PBEsol gives a neutral H interstitial in Mg3Pb4Se7 (C2/m) (42-atom cell, from the pure elements) a defect formation energy of 1.5 eV.
r2SCAN+SOC gives a neutral zirconium interstitial in ZrTaV₂Ge₂ (P4mm) (24-atom cell, from the pure elements) a defect formation energy of 8.2 eV.
r2SCAN predicts that a neutral Pt vacancy (next to 4 Al, 4 Pd and 4 Ti) in Ti2MnPt2PdAl2 (P-4m2) (32-atom cell, from the pure elements) (remark: doubtful: it includes the strain energy of another functional's geometry) has a defect formation energy of 2.2 eV.
PET-OMat-S (machine-learned potential) gives a neutral indium antisite on the titanium site in Ti₃In (Pm3̄m) (32-atom cell, In-rich) a defect formation energy of 0.2 eV.
HSE06 gives a neutral iodine interstitial in Zn₃AsBr₂I (Pm) (28-atom cell, from the pure elements) (remark: doubtful: it includes the strain energy of another functional's geometry) a defect formation energy of 1.7 eV.
HSE06 predicts that a neutral vacant oxygen site (4-fold site) in LiSc₂TaO₆ (R3) (70-atom cell, from the pure elements) has a defect formation energy of 6.4 eV.
PBEsol predicts that a neutral vacant calcium site in CaYPd₄Ga₂ (P6̄m2) (32-atom cell, from the pure elements) has a defect formation energy of 3.4 eV.
PBEsol predicts that a neutral mercury antisite on the silver site in AgHg₂I₅ (P1) (32-atom cell, from the pure elements) has a defect formation energy of 0.6 eV.